DFT results

Within r2SCAN meta-GGA, trigonal ZnSbAsO$_6$ (0001) (P$\bar{3}$1c, trigonal) (terminated by a half layer of Zn over 3 O) is found to have an outward relaxation of surface Zn atoms relative to the slab center of -0.91 Å.

Within r2SCAN meta-GGA, CsCl-type ScIr (100) (terminated by a half layer of Sc over Ir) is found to have an outward relaxation of surface Sc atoms relative to the slab center of -0.14 Å.

monoclinic Cs$_4$PbO$_4$ (100) (P2$_1$/c, monoclinic) (terminated by Cs over Cs and O) was studied in r2SCAN+rVV10, where its outward relaxation of surface Cs atoms relative to the slab center equals 0.00 Å.

Within r2SCAN meta-GGA, the (14-50) surface of Zr3Pd4 (R-3) (ending in Pd over Zr) is found to have an outward relaxation of surface Pd atoms relative to the slab center of -0.28 Å.

Within r2SCAN meta-GGA, the (110) surface of HoH2 (Fm-3m) (ending in HoH2 over HoH2) is found to have an outward relaxation of surface Ho atoms relative to the slab center of -0.20 Å and an outward relaxation of surface H atoms relative to the slab center of 0.08 Å.

Within r2SCAN meta-GGA, cristobalite-like BPO$_4$ (100) (terminated by a half layer of O over O) is found to have an outward relaxation of surface O atoms relative to the slab center of 0.04 Å.

monoclinic Na$_2$Si$_2$O$_5$ (10$\bar{2}$) (P2$_1$/c, monoclinic) (terminated by Na over 2 O) was studied in r2SCAN meta-GGA, where its outward relaxation of surface Na atoms relative to the slab center equals -0.04 Å.

The (101) surface of SnSO4 (Pnma) (ending in half a plane of Sn over 2 O) was studied in r2SCAN+rVV10, where its outward relaxation of surface Sn atoms relative to the slab center equals -0.68 Å.